First-principles data

compound	symmetry	case	theory	result
TiWCoAg	Pm	-	HSE06	near-Fermi-level density of states (DOS, window half-width ≈ 0.4 eV) 0.426 states/eV per atom
Ti4Ir	#87	-	LDA	near-Fermi-level density of states (DOS, window half-width ≈ 0.4 eV) 1.302 states/eV per atom
MoPtSi	#62	-	PBEsol	near-Fermi-level density of states (DOS, window half-width ≈ 0.4 eV) 0.648 states/eV per atom
Sc4Au2ZnAl	R-3m	-	r²SCAN	near-Fermi-level density of states (DOS, window half-width ≈ 0.4 eV) 0.739 states/eV per atom
Au6CuPdIn2	P3m1	1 + 1 superlattice	HSE06	near-Fermi-level density of states (DOS, window half-width ≈ 0.4 eV) 0.281 states/eV per atom
Os8AlGa	#85	2 + 2 superlattice	PBEsol	near-Fermi-level density of states (DOS, window half-width ≈ 0.4 eV) 0.948 states/eV per atom
Li2WS3	R-3c	-	OFR2	near-Fermi-level density of states (DOS, window half-width ≈ 0.4 eV) 0.538 states/eV per atom
IrCoSi	#129	-	WC	near-Fermi-level density of states (DOS, window half-width ≈ 0.4 eV) 1.131 states/eV per atom
YCu3AsP	#156	1 + 1 superlattice	HSE06	near-Fermi-level density of states (DOS, window half-width ≈ 0.4 eV) 0.048 states/eV per atom
Pd2AlCu	#123	1 + 1 superlattice	r²SCAN	near-Fermi-level density of states (DOS, window half-width ≈ 0.4 eV) 0.208 states/eV per atom
VRuNiPt	Pmmm	-	TM	near-Fermi-level density of states (DOS, window half-width ≈ 0.4 eV) 0.961 states/eV per atom
Rh4CuAl3	#47	-	mTASK	near-Fermi-level density of states (DOS, window half-width ≈ 0.4 eV) 0.355 states/eV per atom
GeScBiS2Te2	#44	3 + 3 superlattice	PBEsol	near-Fermi-level density of states (DOS, window half-width ≈ 0.4 eV) 0.135 states/eV per atom
Hf2TeSe	#26	-	r²SCAN	near-Fermi-level density of states (DOS, window half-width ≈ 0.4 eV) 0.324 states/eV per atom
Fe2Co2PtNi	#183	1 + 1 superlattice	r²SCAN	near-Fermi-level density of states (DOS, window half-width ≈ 0.4 eV) 0.672 states/eV per atom; DOS spin polarization near EF -64.67 %; maximum spin magnetic moment on a single atom 2.950 μB
NbMoS4	#166	1 + 1 superlattice	r2SCAN+D3(BJ)	near-Fermi-level density of states (DOS, window half-width ≈ 0.4 eV) 0.460 states/eV per atom
AgLaPdPtAl2	#13	2 + 2 superlattice	PBEsol	near-Fermi-level density of states (DOS, window half-width ≈ 0.4 eV) 0.524 states/eV per atom
AgPtB	#164	4 + 4 superlattice	HISS	near-Fermi-level density of states (DOS, window half-width ≈ 0.4 eV) 0.317 states/eV per atom
BaSrSb4	#6	1 + 1 superlattice	LDA	near-Fermi-level density of states (DOS, window half-width ≈ 0.4 eV) 0.244 states/eV per atom
TiAuGeSi	P4/nmm	-	MN15-L	near-Fermi-level density of states (DOS, window half-width ≈ 0.4 eV) 0.452 states/eV per atom
SrMg2CuIn	#107	-	vdW-DF2	near-Fermi-level density of states (DOS, window half-width ≈ 0.4 eV) 0.612 states/eV per atom
TaTiW2	P4/mmm	1 + 1 superlattice	TM	near-Fermi-level density of states (DOS, window half-width ≈ 0.4 eV) 1.171 states/eV per atom
Ti2Cu3Ag3	#25	1 + 1 superlattice	LDA	near-Fermi-level density of states (DOS, window half-width ≈ 0.4 eV) 0.669 states/eV per atom
Ti2Co2SiGe	Pmc21	4 + 4 superlattice	PBEsol	near-Fermi-level density of states (DOS, window half-width ≈ 0.4 eV) 0.768 states/eV per atom
hexagonal Ti3Sn	-	-	optB88-vdW	near-Fermi-level density of states (DOS, window half-width ≈ 0.4 eV) 1.255 states/eV per atom
MnFe3Co3Pt	#6	2 + 2 superlattice	PBEsol	near-Fermi-level density of states (DOS, window half-width ≈ 0.4 eV) 1.057 states/eV per atom; DOS spin polarization near EF -34.09 %; maximum spin magnetic moment on a single atom 2.875 μB
LaCoSi3	I4mm	-	SCAN	near-Fermi-level density of states (DOS, window half-width ≈ 0.4 eV) 0.343 states/eV per atom
alpha-MoB2	P6/mmm	-	mTASK	near-Fermi-level density of states (DOS, window half-width ≈ 0.4 eV) 0.440 states/eV per atom
Ni3Pd3Sn2	#25	1 + 1 superlattice	mBEEF	near-Fermi-level density of states (DOS, window half-width ≈ 0.4 eV) 0.709 states/eV per atom
MgTaPtAu	P4mm	1 + 1 superlattice	WC	near-Fermi-level density of states (DOS, window half-width ≈ 0.4 eV) 0.551 states/eV per atom
ZrTiGe4	#22	1 + 1 superlattice	r²SCAN	near-Fermi-level density of states (DOS, window half-width ≈ 0.4 eV) 0.346 states/eV per atom
NbMoAs2	#5	3 + 3 superlattice	WC	near-Fermi-level density of states (DOS, window half-width ≈ 0.4 eV) 0.533 states/eV per atom